Simulation summary

Calculations on layered hexagonal Ga₀.₇₅Sc₀.₂₅N alloyed with In (12.5% of the cation sublattice), flat layers imposed (fully relaxed, single Ga₃₀Sc₁₂In₆N₄₈ SQS) with PBEsol (remark: the same calculation in HSE06 missed its lab check) yield a calculated band gap (counting any defect levels) of 1.33 eV.

With PBEsol + Boltzmann transport with a constant relaxation time, we obtain for Y₂Ni₁₂As₇ (P6̄) (structure optimized with r2SCAN) (remark: the same calculation in r2SCAN missed its lab check on Hall coefficients for a constant mean free path; so anisotropic that a polycrystal's value can lie far from the mean) an ordinary weak-field Hall coefficient at 295 K (negative if electron-like) (field along a) of 3.79 ×10⁻¹⁰ m³/C, an ordinary weak-field Hall coefficient at 295 K (negative if electron-like) (field along c) of 9.28 ×10⁻¹⁰ m³/C and an ordinary weak-field Hall coefficient at 295 K (negative if electron-like) (averaged over directions) of 5.62 ×10⁻¹⁰ m³/C.